Relaxed structures from a DFT study of these cases:
- the reaction Ga(N2H4)* + N2H4(g) → Ga(N2H4)2* at a top Ga atom (originally bonded to 5 F) on GaF3(01-12) at its fivefold site
- the reaction Ga(N2H4)2* + 3 F* → Ga vacancy + GaF3(N2H4)2(g) at a top Ga atom (originally bonded to 5 F) on GaF3(01-12) at its fivefold site
- the reaction Ga* + 3 F* → Ga vacancy + GaF3(g) at a top Ga atom (originally bonded to 5 F) on GaF3(01-12) at its fivefold site
- the reaction Ga* + 3 F* + 2 N2H4(g) → Ga vacancy + GaF3(N2H4)2(g) at a top Ga atom (originally bonded to 5 F) on GaF3(01-12) at its fivefold site
- the vacancy left by removing a top Ga atom (originally bonded to 5 F) and 3 F on GaF3(01-12) at its fivefold site
- the etch reaction GaF3(s) + 2 N2H4(g) → GaF3(N2H4)2(g) of bulk GaF3 (R-3c)
- a top Ga atom (originally bonded to 5 F) carrying 1 N2H4 on GaF3(01-12) at its fivefold site
- a top Ga atom (originally bonded to 5 F) carrying 2 N2H4 on GaF3(01-12) at its fivefold site

They can include metastable forms and reference structures, such as a clean host or a free molecule. Learned potentials proposed many of the starting structures, and made any amorphous part.

A slab (F144Ga48H8N4), relaxed in r2SCAN+rVV10 with the first 56 atoms held:
204
Lattice="14.2072 0 0 0.9766 14.1736 0 0 0 30" pbc="T T F"
F 6.819 0.623 6
F 13.922 0.623 6
F 3.511 4.167 6.001
F 10.614 4.166 6
F 7.306 7.71 6
F 14.411 7.71 6
F 3.999 11.253 6
F 11.103 11.253 6
F 2.131 0.551 7.268
F 9.235 0.551 7.268
F 4.355 1.89 7.332
F 11.459 1.89 7.331
F 5.927 4.095 7.269
F 13.031 4.095 7.268
F 1.047 5.433 7.332
F 8.151 5.433 7.331
F 2.62 7.638 7.269
F 9.723 7.638 7.268
F 4.843 8.977 7.332
F 11.947 8.977 7.331
F 6.415 11.182 7.269
F 13.519 11.181 7.269
F 1.536 12.52 7.332
F 8.639 12.52 7.331
Ga 0.254 0.226 7.605
Ga 7.357 0.226 7.605
Ga 4.05 3.77 7.606
Ga 11.153 3.77 7.605
Ga 0.742 7.313 7.606
Ga 7.846 7.313 7.605
Ga 4.538 10.857 7.606
Ga 11.642 10.857 7.605
Ga 3.792 0.278 8.02
Ga 10.896 0.278 8.02
Ga 0.484 3.821 8.02
Ga 7.588 3.821 8.02
Ga 4.28 7.365 8.02
Ga 11.384 7.365 8.02
Ga 0.973 10.908 8.02
Ga 8.076 10.908 8.02
F 7.137 2.047 8.249
F 14.241 2.047 8.249
F 2.252 3.317 8.225
F 9.355 3.317 8.225
F 3.829 5.591 8.25
F 10.933 5.591 8.249
F 6.048 6.86 8.226
F 13.151 6.86 8.225
F 7.626 9.134 8.249
F 14.729 9.134 8.25
F 2.74 10.403 8.226
F 9.844 10.403 8.225
F 4.318 12.678 8.249
F 11.421 12.678 8.249
F 6.536 13.947 8.225
F 13.639 13.947 8.225
F 1.77 14.053 9.444
F 4.577 3.448 9.461
F 11.673 3.434 9.451
F 8.367 6.993 9.465
F 5.073 10.532 9.456
F 12.128 10.561 9.508
F 8.849 14.079 9.468
F 1.211 7.047 9.554
F 3.418 0.893 9.703
F 10.502 0.861 9.708
F 7.204 4.425 9.706
F 14.309 4.449 9.693
F 3.916 7.976 9.709
F 11.041 7.959 9.716
F 7.72 11.514 9.713
F 14.803 11.515 9.7
F 12.866 0.861 10.802
F 1.015 2.242 10.793
F 2.466 4.433 10.84
F 9.555 4.427 10.84
F 2.956 11.517 10.828
F 5.765 0.898 10.861
F 8.108 2.246 10.871
F 4.835 5.794 10.872
F 11.912 5.771 10.853
F 6.266 7.989 10.869
F 8.601 9.334 10.875
F 10.066 11.534 10.938
F 12.394 12.85 10.931
F 5.29 12.889 10.863
F 13.387 7.975 11.026
F 1.53 9.303 10.956
Ga 0.46 0.472 11.169
Ga 7.571 0.469 11.221
Ga 4.267 4.025 11.206
Ga 11.362 4.002 11.199
Ga 8.067 7.557 11.219
Ga 4.759 11.105 11.196
Ga 11.862 11.072 11.32
Ga 0.716 4.004 11.434
Ga 0.974 7.549 11.415
Ga 1.209 11.089 11.439
Ga 4.023 0.491 11.469
Ga 11.124 0.461 11.466
Ga 7.817 4.022 11.471
Ga 11.616 7.538 11.487
Ga 4.523 7.571 11.47
Ga 8.315 11.11 11.485
F 2.208 0.088 11.81
F 9.312 0.059 11.841
F 3.732 2.317 11.835
F 10.829 2.293 11.809
F 6.007 3.603 11.829
F 13.116 3.566 11.781
F 7.517 5.849 11.833
F 9.798 7.122 11.824
F 4.234 9.402 11.843
F 11.287 9.35 11.849
F 13.641 10.631 11.8
F 6.497 10.695 11.821
F 0.935 12.926 11.822
F 7.998 12.941 11.839
F 0.425 5.798 11.885
F 2.757 7.097 11.853
F 14.28 1.18 12.902
F 7.199 1.111 12.989
F 10.967 4.612 12.964
F 3.895 4.664 12.979
F 7.722 8.186 13.003
F 4.387 11.762 12.962
F 11.61 11.6 13.124
F 4.54 0.15 13.236
F 11.702 0.167 13.198
F 1.286 3.56 13.167
F 8.335 3.676 13.229
F 12.061 7.096 13.231
F 5.067 7.263 13.244
F 1.838 10.758 13.19
F 8.828 10.758 13.235
F 0.78 8.09 13.252
F 2.226 13.266 14.185
F 13.363 4.527 14.308
F 1.638 5.859 14.335
F 13.988 11.661 14.26
F 2.505 1.188 14.444
F 11.982 2.42 14.437
F 12.473 9.387 14.386
F 6.773 11.716 14.404
F 9.589 1.068 14.479
F 4.872 2.471 14.471
F 6.262 4.601 14.47
F 8.631 5.983 14.459
F 5.36 9.581 14.548
F 9.14 13.088 14.485
Ga 0.702 0.839 14.573
Ga 11.567 4.203 14.643
F 2.993 8.212 14.57
Ga 4.995 11.389 14.641
Ga 7.794 0.707 14.673
Ga 4.464 4.263 14.664
Ga 8.271 7.781 14.7
F 10.084 8.075 14.664
Ga 1.544 11.678 14.804
Ga 0.946 4.221 14.946
Ga 12.161 11.222 14.92
Ga 4.295 0.722 15.087
Ga 11.413 0.652 15.062
Ga 8.076 4.219 15.088
Ga 1.286 7.578 15.144
Ga 11.935 7.685 15.07
Ga 4.789 7.808 15.077
Ga 8.584 11.313 15.09
F 13.705 7.007 15.242
F 13.335 0.196 15.256
F 9.916 3.743 15.337
F 3.284 10.947 15.27
F 11.876 13.056 15.305
F 6.132 0.264 15.361
F 0.476 2.42 15.425
F 7.595 2.38 15.434
F 2.831 3.825 15.401
F 4.308 5.95 15.435
F 6.612 7.338 15.392
F 8.056 9.464 15.416
F 10.369 10.829 15.352
F 4.777 13.041 15.425
F 11.398 5.832 15.459
H 14.309 9.955 16.048
N 0.653 9.133 16.343
F 12.888 10.912 16.507
F 1.288 12.091 16.479
F 0.516 4.685 16.587
F 3.92 1.258 16.7
F 11.199 1.263 16.679
F 7.738 4.796 16.696
F 4.438 8.312 16.743
F 8.115 11.863 16.676
H 2.316 5.841 16.776
F 11.907 8.165 16.759
H 14.109 8.622 16.825
N 2.026 6.804 16.917
H 2.512 9.614 16.951
H 2.879 7.315 17.162
N 1.598 9.506 17.383
H 1.323 10.428 17.707
H 14.553 6.325 17.888
N 1.228 6.764 18.129
H 1.097 7.734 18.401

A slab (F144Ga48H8N4), relaxed in r2SCAN+rVV10 with the first 56 atoms held:
204
Lattice="14.2072 0 0 0.9766 14.1736 0 0 0 30" pbc="T T F"
F 6.819 0.623 6
F 13.922 0.623 6
F 3.511 4.167 6.001
F 10.614 4.166 6
F 7.306 7.71 6
F 14.411 7.71 6
F 3.999 11.253 6
F 11.103 11.253 6
F 2.131 0.551 7.268
F 9.235 0.551 7.268
F 4.355 1.89 7.332
F 11.459 1.89 7.331
F 5.927 4.095 7.269
F 13.031 4.095 7.268
F 1.047 5.433 7.332
F 8.151 5.433 7.331
F 2.62 7.638 7.269
F 9.723 7.638 7.268
F 4.843 8.977 7.332
F 11.947 8.977 7.331
F 6.415 11.182 7.269
F 13.519 11.181 7.269
F 1.536 12.52 7.332
F 8.639 12.52 7.331
Ga 0.254 0.226 7.605
Ga 7.357 0.226 7.605
Ga 4.05 3.77 7.606
Ga 11.153 3.77 7.605
Ga 0.742 7.313 7.606
Ga 7.846 7.313 7.605
Ga 4.538 10.857 7.606
Ga 11.642 10.857 7.605
Ga 3.792 0.278 8.02
Ga 10.896 0.278 8.02
Ga 0.484 3.821 8.02
Ga 7.588 3.821 8.02
Ga 4.28 7.365 8.02
Ga 11.384 7.365 8.02
Ga 0.973 10.908 8.02
Ga 8.076 10.908 8.02
F 7.137 2.047 8.249
F 14.241 2.047 8.249
F 2.252 3.317 8.225
F 9.355 3.317 8.225
F 3.829 5.591 8.25
F 10.933 5.591 8.249
F 6.048 6.86 8.226
F 13.151 6.86 8.225
F 7.626 9.134 8.249
F 14.729 9.134 8.25
F 2.74 10.403 8.226
F 9.844 10.403 8.225
F 4.318 12.678 8.249
F 11.421 12.678 8.249
F 6.536 13.947 8.225
F 13.639 13.947 8.225
F 4.58 3.439 9.462
F 11.675 3.432 9.461
F 1.227 7.032 9.517
F 8.362 6.981 9.463
F 5.072 10.536 9.464
F 12.167 10.53 9.46
F 1.759 14.083 9.467
F 8.859 14.073 9.466
F 3.425 0.875 9.715
F 10.524 0.877 9.713
F 7.218 4.42 9.712
F 14.313 4.399 9.712
F 3.933 7.979 9.706
F 10.967 7.979 9.692
F 7.706 11.514 9.71
F 14.807 11.53 9.705
F 11.895 5.775 10.847
F 13.33 7.979 10.809
F 1.538 9.36 10.828
F 5.777 0.88 10.866
F 12.879 0.882 10.873
F 1.014 2.236 10.906
F 8.121 2.235 10.875
F 2.472 4.406 10.859
F 9.57 4.418 10.857
F 4.841 5.775 10.88
F 6.26 7.964 10.884
F 8.601 9.33 10.866
F 2.968 11.543 10.857
F 10.058 11.517 10.859
F 5.314 12.872 10.882
F 12.4 12.874 10.87
Ga 0.477 0.455 11.222
Ga 7.58 0.461 11.216
Ga 4.273 4.01 11.208
Ga 11.38 4.004 11.209
Ga 8.066 7.548 11.209
Ga 4.755 11.094 11.212
Ga 11.867 11.091 11.207
Ga 0.941 7.592 11.341
Ga 11.629 7.568 11.431
Ga 4.033 0.469 11.482
Ga 11.135 0.469 11.479
Ga 0.721 4.025 11.484
Ga 7.83 4.01 11.475
Ga 4.5 7.555 11.477
Ga 1.218 11.079 11.464
Ga 8.316 11.1 11.474
F 2.228 0.052 11.841
F 9.326 0.053 11.837
F 3.754 2.296 11.849
F 10.841 2.295 11.843
F 6.022 3.586 11.826
F 13.115 3.58 11.839
F 0.41 5.809 11.85
F 2.742 7.096 11.813
F 9.812 7.15 11.818
F 11.317 9.395 11.837
F 6.509 10.689 11.835
F 13.608 10.704 11.835
F 0.929 12.923 11.841
F 8.03 12.928 11.849
F 7.545 5.837 11.851
F 4.237 9.393 11.851
F 0.105 1.072 13.011
F 7.206 1.095 12.993
F 3.9 4.639 12.993
F 11.002 4.634 12.985
F 0.625 8.197 12.98
F 7.721 8.196 12.983
F 4.402 11.74 12.995
F 11.487 11.748 12.977
F 4.574 0.117 13.245
F 11.672 0.122 13.243
F 8.395 3.648 13.225
F 12.111 7.171 13.182
F 1.799 10.824 13.223
F 8.861 10.758 13.236
F 1.275 3.664 13.25
F 5.035 7.227 13.252
F 6.309 4.522 14.386
F 12.458 9.522 14.449
F 2.485 0.997 14.454
F 9.582 1.012 14.461
F 4.867 2.412 14.477
F 11.948 2.421 14.487
F 13.376 4.514 14.502
F 8.7 5.963 14.454
F 10.11 8.111 14.517
F 5.37 9.522 14.5
F 6.778 11.651 14.466
F 13.883 11.658 14.496
F 9.147 13.059 14.5
Ga 12.075 11.316 14.642
F 2.036 13.048 14.627
Ga 0.682 0.683 14.694
Ga 7.779 0.684 14.676
Ga 4.507 4.207 14.651
Ga 11.566 4.223 14.667
F 1.563 5.958 14.669
Ga 8.308 7.761 14.653
Ga 4.975 11.323 14.671
F 2.99 8.006 14.822
Ga 11.942 7.725 14.995
Ga 4.284 0.655 15.097
Ga 11.38 0.661 15.094
Ga 0.985 4.221 15.081
Ga 8.09 4.205 15.067
Ga 4.82 7.767 15.092
Ga 1.475 11.218 15.065
Ga 8.58 11.285 15.091
F 13.709 7.169 15.223
F 6.672 7.29 15.329
F 6.141 0.232 15.39
F 13.241 0.257 15.404
F 7.628 2.357 15.439
F 2.873 3.812 15.433
F 9.934 3.766 15.389
F 11.402 5.897 15.432
F 1.017 9.411 15.352
F 8.128 9.433 15.426
F 3.351 10.848 15.399
F 10.441 10.861 15.371
F 11.914 12.981 15.434
F 0.564 2.365 15.458
F 4.466 5.855 15.484
F 4.819 12.985 15.461
Ga 1.285 7.566 15.799
F 3.918 1.235 16.701
F 11.025 1.2 16.715
F 7.706 4.782 16.667
F 11.718 8.304 16.663
F 8.234 11.817 16.714
F 0.604 4.712 16.754
H 2.919 5.913 16.781
F 4.72 8.269 16.798
F 1.137 11.614 16.757
N 2.516 6.74 17.211
H 13.468 8.611 17.184
H 3.319 7.374 17.33
N 14.364 8.214 17.48
H 1.173 9.897 17.799
H 14.123 7.379 18.008
H 1.348 5.676 18.415
N 0.915 9.079 18.352
N 2.117 6.328 18.534
H 1.81 7.172 19.01
H 14.499 9.427 19.077

A slab (F144Ga48H8N4), relaxed in r2SCAN+rVV10 with the first 56 atoms held:
204
Lattice="14.2072 0 0 0.9766 14.1736 0 0 0 30" pbc="T T F"
F 6.819 0.623 6
F 13.922 0.623 6
F 3.511 4.167 6.001
F 10.614 4.166 6
F 7.306 7.71 6
F 14.411 7.71 6
F 3.999 11.253 6
F 11.103 11.253 6
F 2.131 0.551 7.268
F 9.235 0.551 7.268
F 4.355 1.89 7.332
F 11.459 1.89 7.331
F 5.927 4.095 7.269
F 13.031 4.095 7.268
F 1.047 5.433 7.332
F 8.151 5.433 7.331
F 2.62 7.638 7.269
F 9.723 7.638 7.268
F 4.843 8.977 7.332
F 11.947 8.977 7.331
F 6.415 11.182 7.269
F 13.519 11.181 7.269
F 1.536 12.52 7.332
F 8.639 12.52 7.331
Ga 0.254 0.226 7.605
Ga 7.357 0.226 7.605
Ga 4.05 3.77 7.606
Ga 11.153 3.77 7.605
Ga 0.742 7.313 7.606
Ga 7.846 7.313 7.605
Ga 4.538 10.857 7.606
Ga 11.642 10.857 7.605
Ga 3.792 0.278 8.02
Ga 10.896 0.278 8.02
Ga 0.484 3.821 8.02
Ga 7.588 3.821 8.02
Ga 4.28 7.365 8.02
Ga 11.384 7.365 8.02
Ga 0.973 10.908 8.02
Ga 8.076 10.908 8.02
F 7.137 2.047 8.249
F 14.241 2.047 8.249
F 2.252 3.317 8.225
F 9.355 3.317 8.225
F 3.829 5.591 8.25
F 10.933 5.591 8.249
F 6.048 6.86 8.226
F 13.151 6.86 8.225
F 7.626 9.134 8.249
F 14.729 9.134 8.25
F 2.74 10.403 8.226
F 9.844 10.403 8.225
F 4.318 12.678 8.249
F 11.421 12.678 8.249
F 6.536 13.947 8.225
F 13.639 13.947 8.225
F 4.576 3.442 9.472
F 11.68 3.437 9.466
F 1.23 7.023 9.506
F 8.356 6.98 9.466
F 5.071 10.53 9.461
F 12.162 10.532 9.46
F 1.767 14.086 9.462
F 8.86 14.073 9.466
F 3.43 0.874 9.717
F 10.522 0.883 9.71
F 7.226 4.415 9.717
F 14.331 4.391 9.723
F 3.938 7.972 9.708
F 10.961 7.977 9.691
F 7.701 11.513 9.71
F 14.797 11.544 9.695
F 11.901 5.779 10.849
F 13.325 7.98 10.801
F 1.541 9.367 10.77
F 2.963 11.538 10.85
F 5.781 0.877 10.866
F 12.882 0.883 10.859
F 1.023 2.245 10.933
F 8.128 2.233 10.878
F 2.482 4.405 10.892
F 9.58 4.419 10.876
F 4.845 5.763 10.893
F 6.258 7.958 10.905
F 8.594 9.328 10.867
F 10.049 11.52 10.853
F 5.312 12.863 10.881
F 12.398 12.878 10.862
Ga 0.479 0.455 11.212
Ga 7.583 0.458 11.218
Ga 4.283 3.999 11.229
Ga 11.393 4.009 11.216
Ga 8.067 7.543 11.215
Ga 4.748 11.085 11.208
Ga 11.858 11.098 11.206
Ga 0.946 7.603 11.311
Ga 11.625 7.574 11.429
Ga 1.209 11.069 11.445
Ga 4.038 0.458 11.482
Ga 11.138 0.473 11.471
Ga 0.731 4.037 11.511
Ga 7.837 4.007 11.481
Ga 4.497 7.543 11.48
Ga 8.31 11.097 11.474
F 2.23 0.046 11.834
F 9.329 0.055 11.835
F 10.853 2.298 11.843
F 6.033 3.578 11.839
F 2.738 7.085 11.799
F 9.811 7.147 11.817
F 4.23 9.381 11.848
F 11.304 9.402 11.826
F 6.502 10.683 11.831
F 13.599 10.704 11.823
F 0.933 12.916 11.83
F 3.762 2.284 11.862
F 13.129 3.591 11.863
F 0.413 5.827 11.856
F 7.546 5.831 11.857
F 8.029 12.926 11.851
F 0.665 8.26 12.928
F 0.102 1.064 12.99
F 7.214 1.093 12.996
F 3.922 4.614 13.028
F 11.04 4.64 13
F 7.747 8.188 12.996
F 4.38 11.722 12.988
F 11.467 11.765 12.972
F 4.593 0.093 13.239
F 11.673 0.117 13.232
F 8.395 3.644 13.236
F 12.061 7.189 13.188
F 1.774 10.772 13.204
F 8.856 10.753 13.236
F 1.286 3.737 13.302
F 5.003 7.188 13.26
F 2.502 0.944 14.435
F 6.311 4.515 14.449
F 12.391 9.556 14.418
F 6.752 11.609 14.448
F 9.593 1.004 14.465
F 4.892 2.386 14.504
F 11.985 2.423 14.453
F 8.72 5.95 14.452
F 5.325 9.474 14.475
F 13.85 11.68 14.467
F 2.062 12.99 14.504
F 9.138 13.049 14.5
Ga 0.694 0.601 14.649
F 13.435 4.52 14.614
Ga 12.039 11.344 14.648
Ga 7.788 0.677 14.678
Ga 4.509 4.185 14.698
Ga 11.612 4.224 14.677
Ga 8.308 7.743 14.672
F 10.116 8.093 14.661
Ga 4.947 11.272 14.658
F 2.947 7.978 14.838
F 13.79 7.304 15.024
Ga 11.989 7.761 15.014
Ga 1.432 11.213 15.021
Ga 4.292 0.618 15.09
Ga 11.404 0.669 15.08
Ga 8.116 4.198 15.078
F 1.628 5.903 15.118
Ga 4.791 7.698 15.101
Ga 8.549 11.276 15.089
Ga 1.027 4.11 15.191
F 6.664 7.238 15.302
F 6.151 0.214 15.391
F 13.247 0.18 15.361
F 0.559 2.253 15.416
F 2.891 3.681 15.445
F 9.972 3.772 15.384
F 8.094 9.422 15.424
F 0.855 9.464 15.412
F 3.312 10.791 15.387
F 10.411 10.878 15.392
F 4.808 12.934 15.447
F 11.894 13.001 15.448
F 7.651 2.348 15.451
F 4.407 5.829 15.537
F 11.491 5.897 15.461
Ga 1.275 7.653 15.876
F 3.919 1.152 16.708
F 11.08 1.255 16.691
F 7.774 4.773 16.689
F 11.936 8.24 16.717
F 1.184 11.751 16.692
F 8.181 11.809 16.708
F 4.808 8.279 16.78
F 0.57 4.272 16.907
H 13.716 6.133 17.111
H 3.192 8.842 17.26
N 14.34 6.859 17.457
N 2.276 8.44 17.472
H 1.282 10.173 17.678
H 13.77 7.652 17.753
H 2.413 7.632 18.087
N 1.374 9.303 18.203
H 1.101 5.409 18.356
N 0.889 6.376 18.592
H 1.826 9.537 19.082
H 14.477 6.354 19.396

A slab (F144Ga48H8N4), relaxed in r2SCAN+rVV10 with the first 56 atoms held:
204
Lattice="14.2072 0 0 0.9766 14.1736 0 0 0 30" pbc="T T F"
F 6.819 0.623 6
F 13.922 0.623 6
F 3.511 4.167 6.001
F 10.614 4.166 6
F 7.306 7.71 6
F 14.411 7.71 6
F 3.999 11.253 6
F 11.103 11.253 6
F 2.131 0.551 7.268
F 9.235 0.551 7.268
F 4.355 1.89 7.332
F 11.459 1.89 7.331
F 5.927 4.095 7.269
F 13.031 4.095 7.268
F 1.047 5.433 7.332
F 8.151 5.433 7.331
F 2.62 7.638 7.269
F 9.723 7.638 7.268
F 4.843 8.977 7.332
F 11.947 8.977 7.331
F 6.415 11.182 7.269
F 13.519 11.181 7.269
F 1.536 12.52 7.332
F 8.639 12.52 7.331
Ga 0.254 0.226 7.605
Ga 7.357 0.226 7.605
Ga 4.05 3.77 7.606
Ga 11.153 3.77 7.605
Ga 0.742 7.313 7.606
Ga 7.846 7.313 7.605
Ga 4.538 10.857 7.606
Ga 11.642 10.857 7.605
Ga 3.792 0.278 8.02
Ga 10.896 0.278 8.02
Ga 0.484 3.821 8.02
Ga 7.588 3.821 8.02
Ga 4.28 7.365 8.02
Ga 11.384 7.365 8.02
Ga 0.973 10.908 8.02
Ga 8.076 10.908 8.02
F 7.137 2.047 8.249
F 14.241 2.047 8.249
F 2.252 3.317 8.225
F 9.355 3.317 8.225
F 3.829 5.591 8.25
F 10.933 5.591 8.249
F 6.048 6.86 8.226
F 13.151 6.86 8.225
F 7.626 9.134 8.249
F 14.729 9.134 8.25
F 2.74 10.403 8.226
F 9.844 10.403 8.225
F 4.318 12.678 8.249
F 11.421 12.678 8.249
F 6.536 13.947 8.225
F 13.639 13.947 8.225
F 4.573 3.442 9.473
F 11.681 3.434 9.464
F 1.229 7.024 9.506
F 8.357 6.978 9.462
F 5.071 10.531 9.461
F 12.163 10.533 9.461
F 1.766 14.088 9.465
F 8.861 14.073 9.467
F 3.43 0.875 9.717
F 10.523 0.882 9.711
F 7.223 4.415 9.716
F 14.333 4.388 9.725
F 3.93 7.975 9.704
F 10.954 7.984 9.685
F 7.704 11.514 9.71
F 14.803 11.539 9.7
F 11.897 5.777 10.837
F 13.323 7.982 10.786
F 1.544 9.369 10.776
F 5.782 0.878 10.867
F 12.884 0.881 10.864
F 1.024 2.245 10.942
F 8.127 2.233 10.879
F 2.48 4.407 10.898
F 9.578 4.417 10.872
F 4.839 5.763 10.888
F 6.255 7.957 10.893
F 8.595 9.329 10.862
F 2.964 11.538 10.859
F 10.053 11.52 10.858
F 5.315 12.864 10.879
F 12.4 12.876 10.864
Ga 0.481 0.453 11.217
Ga 7.584 0.458 11.219
Ga 4.281 4 11.233
Ga 11.392 4.008 11.212
Ga 8.064 7.545 11.209
Ga 4.751 11.087 11.208
Ga 11.862 11.096 11.208
Ga 0.94 7.606 11.311
Ga 11.624 7.573 11.415
Ga 4.039 0.459 11.482
Ga 11.139 0.471 11.472
Ga 0.73 4.038 11.518
Ga 7.836 4.008 11.48
Ga 4.492 7.545 11.471
Ga 1.213 11.067 11.458
Ga 8.313 11.097 11.475
F 2.233 0.044 11.835
F 9.33 0.054 11.836
F 10.853 2.297 11.842
F 6.031 3.581 11.84
F 2.733 7.091 11.8
F 9.81 7.147 11.81
F 4.23 9.383 11.842
F 11.308 9.399 11.827
F 6.505 10.685 11.833
F 13.602 10.706 11.83
F 0.936 12.914 11.838
F 3.762 2.285 11.863
F 13.127 3.592 11.861
F 0.409 5.83 11.856
F 7.545 5.833 11.855
F 8.031 12.925 11.852
F 0.646 8.269 12.925
F 0.106 1.06 12.999
F 7.216 1.091 12.998
F 3.922 4.615 13.033
F 11.033 4.637 12.993
F 7.739 8.193 12.983
F 4.384 11.727 12.987
F 11.48 11.762 12.977
F 4.596 0.1 13.239
F 11.675 0.116 13.233
F 8.391 3.646 13.236
F 5 7.179 13.244
F 12.082 7.174 13.163
F 1.765 10.767 13.227
F 8.861 10.752 13.238
F 1.287 3.749 13.312
F 2.501 0.945 14.434
F 8.728 5.948 14.449
F 5.336 9.477 14.425
F 12.404 9.55 14.414
F 9.593 1.002 14.467
F 4.878 2.395 14.517
F 11.988 2.42 14.455
F 6.306 4.514 14.457
F 6.763 11.607 14.457
F 13.864 11.658 14.516
F 2.063 12.988 14.527
F 9.14 13.047 14.507
F 13.43 4.524 14.587
F 10.119 8.102 14.586
Ga 0.696 0.602 14.659
Ga 7.789 0.677 14.68
Ga 4.501 4.196 14.71
Ga 11.61 4.221 14.67
Ga 8.313 7.741 14.654
Ga 4.958 11.271 14.652
Ga 12.047 11.337 14.654
F 2.958 7.984 14.868
F 13.781 7.308 15.034
Ga 11.98 7.752 14.975
Ga 4.291 0.62 15.092
Ga 11.404 0.667 15.082
Ga 8.114 4.198 15.078
Ga 4.799 7.713 15.074
Ga 1.453 11.203 15.052
Ga 8.56 11.27 15.093
Ga 1.013 4.116 15.204
F 1.617 5.916 15.161
F 6.667 7.229 15.268
F 6.15 0.218 15.393
F 13.248 0.182 15.368
F 0.565 2.256 15.43
F 9.971 3.766 15.38
F 11.475 5.9 15.435
F 8.108 9.412 15.425
F 3.333 10.781 15.388
F 10.421 10.869 15.394
F 4.815 12.935 15.44
F 11.897 12.998 15.445
F 7.651 2.349 15.452
F 2.879 3.702 15.46
F 4.413 5.847 15.542
F 0.89 9.447 15.503
Ga 1.257 7.639 15.951
F 3.913 1.145 16.712
F 11.08 1.248 16.694
F 7.779 4.779 16.689
F 11.852 8.229 16.685
F 4.899 8.34 16.746
F 1.231 11.729 16.728
F 8.198 11.797 16.715
F 0.499 4.305 16.903
H 14.12 5.901 17.148
H 3.372 8.45 17.282
N 14.217 6.879 17.448
H 13.301 7.339 17.388
N 2.395 8.233 17.526
H 1.584 10.083 17.644
H 2.381 7.423 18.153
N 1.736 9.29 18.268
N 0.501 6.8 18.804
H 2.387 9.606 18.981
H 14.607 7.733 19.195
H 14.114 6.158 19.319
